* Fe$_{4}$OF$_{6}$ (P4$_{2}$/nmc): r²SCAN+U shear modulus of elasticity 37.9 GPa, Young modulus 103 GPa, Poisson ratio (ν) 0.36, mass density 4.72 g/cc, bulk modulus 126 GPa, universal anisotropy index A^U 0.50
* Ir$_{2}$La$_{3}$Si$_{4}$ (C2/m): r2SCAN meta-GGA shear modulus of elasticity 43.8 GPa, Young modulus 115 GPa, Poisson ratio (ν) 0.31, mass density 7.67 g/cc, bulk modulus 99.1 GPa, universal anisotropy index A^U 0.44